Calculated properties

- trigonal Pd7Cu4Sn (space group P-3m1): DFT-r2SCAN ρλ along the worst axis 12.4 ×10⁻¹⁶ Ω m²
- tetragonal Ti4ZnAl5 (space group P4/m): DFT-r2SCAN ρλ along the worst axis 23.4 ×10⁻¹⁶ Ω m²